Calculated properties

Within r2SCAN+rVV10, the reaction Si-H + HBr → Si-Br + H2 of one molecule with one Si-H bond in non-crystalline SiC hydrogenated to 42 at.% H (cell formula Si$_{40}$C$_{44}$H$_{60}$) (at one 1.48 Å bond picked as typical, with the attacked Si bonded to 1 H, 1 C and 2 Si, and the leaving H to 1 Si) (remark: this method missed its lab check on reaction energies; the glass is a bond-switching model; includes a lasting rearrangement of the glass) is found to have a Gibbs free energy of reaction at 25 °C with the byproduct released to the gas phase and each gas at 1 bar of 0.09 eV, a Gibbs free energy of reaction at 400 °C with the byproduct released to the gas phase and each gas at 1 bar of 0.20 eV and a Gibbs free energy of reaction at 900 °C with the byproduct released to the gas phase and each gas at 1 bar of 0.32 eV.